DFT results

formula; theory; result
P6422 TaSi2(10-10) on Pnma CaZrO3(001); r2SCAN+rVV10; "shortest film–substrate distance 1.74 Å; interfacial dipole energy 1.05 eV"
SrNb4O6(001) deposited on KPrTe2(10-14); r2SCAN+rVV10; "shortest film–substrate distance 2.64 Å; interfacial dipole energy -0.905 eV"
discandium carbide (01-11) deposited on tristrontium silicate (101); r2SCAN+rVV10; "shortest film–substrate distance 1.94 Å; interfacial dipole energy 1.88 eV"
sodium(110) deposited on LiPd(10-10), coincidence cell 2; r2SCAN+rVV10; shortest film–substrate distance 2.73 Å
Co2FeAl(110) deposited on lanthanum hafnate (110); r2SCAN+rVV10; "shortest film–substrate distance 1.91 Å; interfacial dipole energy 1.53 eV"
cesium auride (100) deposited on PdP2O6(010); r2SCAN+rVV10; shortest film–substrate distance 2.81 Å
zirconium(10-10) deposited on Cu3AsS4(110); r2SCAN+rVV10; "shortest film–substrate distance 2.48 Å; interfacial dipole energy -1.05 eV"
P6/mmm TaB2(10-12) on P42/mnm FeGa3(001); r2SCAN+rVV10; "shortest film–substrate distance 2.05 Å; interfacial dipole energy -0.214 eV"